Simulation summary

[PBEsol] tetragonal ordered Sn0.75Si0.25 (space group P-4m2): crystallographic density D_x = 5.195 g/cm3, mean nearest-neighbour (NN) spacing = 2.676 Å, unit cell dimension a = 4.419 Å, c = 6.288 Å, average distance from the Sn site to its 4 nearest neighbors = 2.740 Å